Calculated properties

Formula; Space group; Case; Theory; Remark; Result
TiTaSe4; P2/m, #10; -; rev-vdW-DF2; -; average volume per atom 21.7 Å^3/atom
NiRuF6; P312; -; r²SCAN; -; formation energy -2.06 eV atom⁻¹
Pb2MnWO6 (lead manganese tungstate); Fm-3m, #225; -; BLYP; doubtful: it includes the strain energy of another functional's geometry; formation energy -1.72 eV atom⁻¹
AuP3O8; C2/m, #12; -; PBEsol; doubtful: two programs disagree under PBEsol; harmonic average of the effective mass of holes over crystal directions 5.955 m_e
CrScNa2Se4; P2/m, #10; up-up-down spin configuration; B1WC; -; calculated band gap 1.66 eV
GaScY6N8; P2/m, #10; -; PBEsol; doubtful: the gap is so narrow that the bands may be inverted; electron effective mass 0.17 m_e
Zn2Mg4STe5; P3m1, #156; using the Mg4Sn2STe5 cell parameters; LDA; -; DOS within ~0.4 eV of E_F 0.244 states/eV per atom
PtSnTi2S8; P2/m, #10; +0.5% (001) biaxial strain; HSE06+D3(BJ); -; calculated band gap 0.49 eV
AuCu3S2; R32, #155; +4.5% uniaxial deformation along [0001]; r²SCAN; -; "lattice constant a 6.867 Å; lattice parameter c 8.531 Å; crystal density 6.459 g/cm³; average nearest-neighbor distance ⟨d_NN⟩ 2.183 Å; shortest S–X distance (X in the first shell) 2.156 Å; longest S bond length in the first coordination shell 2.316 Å"
Y4SnWS2; P2/m; -; PBEsol; doubtful: it relaxed to a cell whose proportions differ from the given one's by over 8%; Debye characteristic temperature from elastic data 267.1 K
Ni3NbTe4; P-43m, #215; -; r²SCAN; -; DOS within ~0.2 eV of E_F 1.138 states/eV per atom
chalcopyrite magnesium germanium arsenide; -; under an applied pressure of 1 GPa; PBEsol; -; calculated E_g^dir 0.770 eV
L12 Pd3Ti; -; -; v2-sregTM; doubtful: the average over energy may be far from the value at the Fermi level itself, and can even change the other way; DOS within ~0.4 eV of E_F 0.856 states/eV per atom
HfTiNb2Se2Te6; P1; -; rVV10; -; formation energy -0.61 eV atom⁻¹
GaInAu2Te4; I-42m, #121; -; r²SCAN; -; "crystal density 7.136 g/cm³; average nearest-neighbor distance ⟨d_NN⟩ 2.706 Å; lattice constant a 6.324 Å; lattice parameter c 12.67 Å; average distance from the Au site to its 4 nearest neighbors 2.723 Å"
ZrS2 (zirconium disulfide); P63mc, #186; -1% (0001) biaxial strain; r²SCAN+D3(BJ); -; "harmonic average of the effective mass of holes over crystal directions 0.802 m_e; ΔE vs. the undeformed cell 2.531 meV per atom; mean biaxial stress (tension positive) -1.718 GPa"